{"compound": "KBiF4", "space_group": "I41/amd", "system": "element: F, temperature: 800, vacancies: 0", "method": "PET-MAD corrected by r2SCAN, by classical dynamics", "log₁₀ F tracer diffusivity (or upper bound) in the defect-free crystal at 800 K from MD with a DFT-corrected potential [cm²/s]": -4.77, "log F-ion conductivity (or upper bound) of the defect-free crystal at 800 K [log₁₀ of S/cm]": 0.41, "Arrhenius activation energy of fluorine diffusivity in the pristine bulk crystal from MD simulations using a DFT-corrected machine-learning potential [eV]": 0.21}
{"compound": "ScZrF₇", "space_group": "#102", "system": "element: F, temperature: 800, vacancies: 0", "method": "PET-MAD corrected by r2SCAN, by classical dynamics", "log₁₀ F tracer diffusivity (or upper bound) in the defect-free crystal at 800 K from MD with a DFT-corrected potential [cm²/s]": -5.94, "log F-ion conductivity (or upper bound) of the defect-free crystal at 800 K [log₁₀ of S/cm]": -1.04, "Arrhenius activation energy of fluorine diffusivity in the pristine bulk crystal from MD simulations using a DFT-corrected machine-learning potential [eV]": 0.35}
{"compound": "BiHg2F7", "space_group": "Cc", "system": "element: F, temperature: 800, vacancies: 0", "method": "PET-MAD corrected by r2SCAN, by classical dynamics", "log₁₀ F tracer diffusivity (or upper bound) in the defect-free crystal at 800 K from MD with a DFT-corrected potential [cm²/s]": -5.14, "log F-ion conductivity (or upper bound) of the defect-free crystal at 800 K [log₁₀ of S/cm]": 0.26, "Arrhenius activation energy of fluorine diffusivity in the pristine bulk crystal from MD simulations using a DFT-corrected machine-learning potential [eV]": 0.36}
{"compound": "Cs₂LiAl₃F₁₂", "space_group": "#166", "method": "PET-MAD corrected by r2SCAN, by classical dynamics", "remark": "an upper limit", "log₁₀ F tracer diffusivity (or upper bound) in the defect-free crystal at 800 K from MD with a DFT-corrected potential [cm²/s]": -8.36, "log F-ion conductivity (or upper bound) of the defect-free crystal at 800 K [log₁₀ of S/cm]": -3.32}
{"compound": "KPbBiF6", "space_group": "P-6", "method": "PET-MAD corrected by r2SCAN, by classical dynamics", "remark": "an upper limit", "log₁₀ F tracer diffusivity (or upper bound) in the defect-free crystal at 800 K from MD with a DFT-corrected potential [cm²/s]": -7.48, "log F-ion conductivity (or upper bound) of the defect-free crystal at 800 K [log₁₀ of S/cm]": -2.51}
{"compound": "CsBi₃F₁₀", "space_group": "#225", "system": "element: F, temperature: 800, vacancies: 0", "method": "PET-MAD corrected by r2SCAN, by classical dynamics", "remark": "an upper limit", "log₁₀ F tracer diffusivity (or upper bound) in the defect-free crystal at 800 K from MD with a DFT-corrected potential [cm²/s]": -6.45, "log F-ion conductivity (or upper bound) of the defect-free crystal at 800 K [log₁₀ of S/cm]": -1.36}
{"compound": "CsBaBiF₆", "space_group": "#11", "system": "element: F, temperature: 800, vacancies: 0", "method": "PET-MAD corrected by r2SCAN, by classical dynamics", "log₁₀ F tracer diffusivity (or upper bound) in the defect-free crystal at 800 K from MD with a DFT-corrected potential [cm²/s]": -5.13, "log F-ion conductivity (or upper bound) of the defect-free crystal at 800 K [log₁₀ of S/cm]": -0.20, "Arrhenius activation energy of fluorine diffusivity in the pristine bulk crystal from MD simulations using a DFT-corrected machine-learning potential [eV]": 0.31}
{"compound": "RbPbBiF₆", "space_group": "#63", "system": "element: F, temperature: 800, vacancies: 0", "method": "PET-MAD corrected by r2SCAN, by classical dynamics", "log₁₀ F tracer diffusivity (or upper bound) in the defect-free crystal at 800 K from MD with a DFT-corrected potential [cm²/s]": -4.84, "log F-ion conductivity (or upper bound) of the defect-free crystal at 800 K [log₁₀ of S/cm]": 0.24, "Arrhenius activation energy of fluorine diffusivity in the pristine bulk crystal from MD simulations using a DFT-corrected machine-learning potential [eV]": 0.23}